compound	space group	functional	result
Sr2Ag3Sn4Ge	P-4m2	r2SCAN meta-GGA	n(Ag 4d) per atom summed over filled states 9.8; centre of gravity of the occupied Ag 4d states with respect to the Fermi energy -5.24 eV; n(Sn 5s) per atom summed over filled states 1.6; centre of gravity of the occupied Sn 5s states with respect to the Fermi energy -7.34 eV; n(Sn 5p) per atom summed over filled states 3.2; centre of gravity of the occupied Sn 5p states with respect to the Fermi energy -2.72 eV
Tb2MgPd2	P4/mbm	r2SCAN meta-GGA	Re εr at 633 nm wavelength -5.2; imaginary part of the dielectric constant at a wavelength of 633 nm 13
trigonal NaScMo₂O₈	P3̄m1	r2SCAN meta-GGA	E_f -2.53 eV per atom
tetragonal Y₅Co₂Bi	I4/mcm	r2SCAN meta-GGA	bulk elastic modulus 56 GPa
rhombohedral Tl₂HgNpCl₆	R3	r2SCAN+rVV10	E_f -1.54 eV per atom
Rb2KLaBr6	P21/c	r2SCAN+rVV10	EFG Vzz (Rb) -1.81 ×10²¹ V/m²; asymmetry parameter of the electric field gradient at Rb 0.72; unsigned quadrupole coupling constant (QCC) of Rb 5.85 MHz; frequency of the uppermost Rb NQR line 3.17 MHz; EFG Vzz (K) 0.61 ×10²¹ V/m²; asymmetry parameter of the electric field gradient at K 0.37
trigonal YbZn₂P₂	P3̄m1	r2SCAN meta-GGA	resistivity × MFP, worst axis 265 ×10⁻¹⁶ Ω m²
tetragonal ScAuP₂	P4/nmm	r2SCAN meta-GGA	ωp 4.71 eV; root-mean-square Fermi velocity 6.56 ×10⁵ m/s; ρ0 × λ 17.6 ×10⁻¹⁶ Ω m²; ħω_p,min 2.21 eV; maximum plasma frequency 5.55 eV; best-axis ρλ 13.3 ×10⁻¹⁶ Ω m²
K3Ce2ScSe6	C2/m	r2SCAN+rVV10	cell volume per atom 29.4 Å³/atom
monoclinic CoAu₂InO₆	C2/c	r2SCAN+U	effective hole mass parallel to b 0.91 m_e; mh* (12° from c) 6.5 m_e; hole effective mass at 12° from the normal to the bc plane 18 m_e
orthorhombic YPS	Pnma	HSE06 hybrid DFT	computed minimum direct band gap 0.92 eV; computed band gap in the presence of spin-orbit coupling 0.90 eV
orthorhombic LaY₄Te₅	Immm	r2SCAN+rVV10	computed E_gap 0.00 eV